Calculated properties

1. Ga9Nb4Zn (Cmmm): PBEsol shear modulus 81 GPa, Young's modulus 199 GPa
2. ordered Sn0.375Ge0.5Si0.125 (Pmn2_1): r2SCAN+rVV10 shear modulus 42 GPa, Young's modulus 103 GPa
3. Lu3InO6 (R-3): r2SCAN shear modulus 68 GPa, Young's modulus 179 GPa
4. RhB (rhodium monoboride) (P-6m2): r2SCAN shear modulus 66 GPa, Young's modulus 184 GPa
5. SmBiAl2Mo2O12 (P21): r2SCAN+U shear modulus 97 GPa, Young's modulus 243 GPa
6. LiB3O5 (lithium triborate) (P2_1): r2SCAN shear modulus 118 GPa, Young's modulus 287 GPa
7. HO2Ru (Pmn2_1): r2SCAN shear modulus 85 GPa, Young's modulus 223 GPa
8. Al2O3 (alumina) (R-3): r2SCAN shear modulus 129 GPa, Young's modulus 329 GPa; vs measured: Al2O3 (phase not stated): shear modulus = 152 GPa (ceramic, 298 K, 99.5% pure), Young's modulus = 379 GPa (fiber)
9. AlGa2LaOP4Zn (P3m1): PBEsol shear modulus 52 GPa, Young's modulus 130 GPa
10. Hg4MoO5 (P2/c): r2SCAN+rVV10 shear modulus 21 GPa, Young's modulus 55 GPa
11. CaIr2Si2 (I4/mmm): r2SCAN shear modulus 101 GPa, Young's modulus 247 GPa
12. Bi3O3S (R-3): r2SCAN shear modulus 25 GPa, Young's modulus 59 GPa